We ran r2SCAN meta-GGA on an In atom (bonded to 5 O; 3.32 Å from the defect) at interstitial H (charge -1; as H on metal; nearest metals In at 1.8 Å, Zn at 2.7 Å, Zn at 2.7 Å, Ga at 2.9 Å and Ga at 3.3 Å) in a-InGaZnO$_4$ at a low density of 5.24 g/cm³ (remark: not checked against measurements; a learned potential made the glass; usually not the lowest form at this charge; without the cell's charged background, about 0.2 eV higher per unit of positive charge; with the core hole its sign may differ) and found that its initial-state ΔBE(In 1s) vs. the In mean in the defect-free film is 0.20 eV and its change in the atom's initial-state In 1s binding energy on introducing the defect is -0.10 eV.
We ran transition-state theory on optB88-vdW//r²SCAN+rVV10 on tetrakis(dimethylamido)hafnium adsorbed on a full inhibitor layer of acetic acid (bound by AcOH + OH* → C2H3O2* + H2O; 3.4 per nm²) on a-SiO$_2$ (4.1 OH/nm²) (A = 1.45 nm², P = 10 Pa) (remark: not checked against measurements; one patch of a glass that a learned potential made; the slab has a lower form; with estimated vibrations) and found that its log10 of the equilibrium fractional coverage by the intact molecule at 250 °C, ignoring reactions is -7.1.